Computed values

We ran Meep, on r²SCAN on MoCu3O6 in Pa-3, no. 205 (gap: own, wavelength: 260, period: 100, width: 30, height: 150) and found that its WGP extinction ratio at 260 nm is 14.3 dB and its WGP transmittance at 260 nm is 52 %.